{"formula": "Cr1 Na1 Se2(112̄0) surface", "sg": "R3̄m", "case": "7.4 Å thick film", "xc": "DFT (PBEsol)", "net magnetic moment [μB per atom]": 0.75}
{"formula": "Hf1 O6 Sr2 Ti1", "sg": "P4/mmm", "xc": "WC", "remark": "doubtful: it includes the strain energy of another functional's geometry", "formation energy [eV per atom]": -3.45}
{"formula": "Al2 In1 O6 Y1", "sg": "R32", "xc": "DFT (PBEsol)", "mean electron effective mass [electron masses]": 0.33}
{"formula": "Mo1 Te8 Zr1(100) surface", "sg": "P422", "case": "19.4 Å thick film", "xc": "DFT (PBE)", "work function [eV]": 4.81}
{"formula": "karrooite (magnesium dititanate)", "sg": "Cmcm", "case": "(001) face, 5.1 Å thick film", "expt.": "bulk MgTi2O5 (Cmcm): band gap = 3.6 eV (298 K)", "xc": "DFT (PBE)", "theoretical band gap [eV]": 2.72}
{"formula": "Br3 Cl3 Ti2", "sg": "Cm", "xc": "PBE+D3(BJ)", "net magnetic moment [μB per atom]": 0.25}
{"formula": "Mo4Se5Te3", "sg": "P3m1", "case": "S substituting for Se (site 2 of 5), 1 in 15", "xc": "PET-MAD-S 1.6+D3(BJ) (machine-learned potential)", "substitution energy [eV]": -0.39}
{"formula": "BiSi2NbO8", "sg": "I-4m2", "xc": "SevenNet-0 (machine-learned potential)", "remark": "without LO-TO splitting", "highest zone-center phonon frequency [cm⁻¹]": 997}
{"formula": "Sc2InN3", "sg": "Immm", "xc": "LAK", "theoretical widest gap near the Fermi level [eV]": 1.784, "theoretical gap between filled and empty levels [eV]": 1.784}
{"formula": "Ag3 Br1 Cl2(100) surface", "sg": "Immm", "case": "8.0 Å thick film", "xc": "HSE06@PBE", "theoretical smallest direct gap [eV]": 2.563}
{"formula": "Al4 As3 P1", "sg": "Pmm2", "xc": "DFT (r2SCAN)", "theoretical band gap [eV]": 1.65}
{"formula": "Mo1 S8 V2 W1", "sg": "Pmm2", "case": "neutral Mo_V defect (site 2 of 2), 24-atom host supercell", "xc": "PBE+D3(BJ)", "mean outward shift of the defect site's first shell of neighbours [Å]": 0.042, "largest shift of a host atom [Å]": 0.044}
{"formula": "Al2 Se1 Te1", "case": "As_Se defect in a sheet, 1 out of 9", "xc": "PBE0@PBE", "remark": "doubtful", "electron affinity [eV]": 4.53}
{"formula": "GST124", "sg": "R3̄m", "xc": "DFT (PBEsol)", "volume [Å³ per atom]": 28.8}
{"formula": "cubic Laves phase LuAl₂", "case": "neutral Hᵢ defect, 24-atom host supercell", "xc": "DFT (PBEsol)", "density of states within about 0.4 eV of the Fermi level [states/eV per atom]": 0.458}
{"formula": "Al1 Cu1(112̄0) surface", "sg": "R3̄m", "case": "4.1 Å thick film", "xc": "DFT (r2SCAN)", "mean distance to the nearest neighbour [Å]": 2.542, "distance between the film's outermost nuclei [Å]": 2.837, "shortest distance between two atoms [Å]": 2.480}
{"formula": "D022 VAl3", "sg": "I4/mmm", "xc": "DFT (r2SCAN)", "mean Fermi velocity [10⁵ m/s]": 2.245}
{"formula": "FeTe2", "case": "(010) film, about 9 Å thick", "xc": "DFT (PBE)", "net magnetic moment [μB per atom]": 0.31}
{"formula": "Pt1 Se1 Te1", "sg": "P3m1", "case": "neutral V_Te defect, 27-atom supercell, referenced to the pure elements", "xc": "DFT (PBEsol)", "remark": "doubtful: it includes the strain energy of another functional's geometry", "formation energy [eV]": 2.36}
{"formula": "Hf1 Se4 Ta1", "sg": "P2/m", "xc": "PBE+D3(BJ)", "volume [Å³ per atom]": 22.3}
{"formula": "Al3 Cu2", "sg": "P3̄m1", "case": "Sn_Al defect (11-fold site), dopant: Sn, 16.7%", "xc": "optB88-vdW", "density of states within about 0.4 eV of the Fermi level [states/eV per atom]": 0.332}
{"formula": "hexagonal close-packed lutetium", "xc": "DFT (PBE)", "density of states within about 0.2 eV of the Fermi level [states/eV per atom]": 1.737, "mean Fermi velocity [10⁵ m/s]": 2.945}
{"formula": "Co2 O5 Sr2", "sg": "P4/mmm", "case": "neutral V_Sr defect, 36-atom supercell, referenced to the pure elements", "xc": "DFT (PBE)", "formation energy [eV]": 6.04}
{"formula": "Ge2 Si2 Ta1 W1", "sg": "Cm", "xc": "LAK", "density of states within about 0.4 eV of the Fermi level [states/eV per atom]": 0.231}